With DFT (r2SCAN), we obtain for Al₃Ti₁₃H₄ (Im3̄m) a total magnetic moment per atom of 0.00 μB/atom. With DFT (r2SCAN), we obtain for Ru₂MnTe (Fm3̄m) a maximum local magnetic moment of 3.89 Bohr magnetons, a magnetization of 0.94 T, a magnitude of the spin polarisation P at the Fermi energy of 89 % and an energy by which FM order is favored over the best competing order of 174 meV per magnetic atom.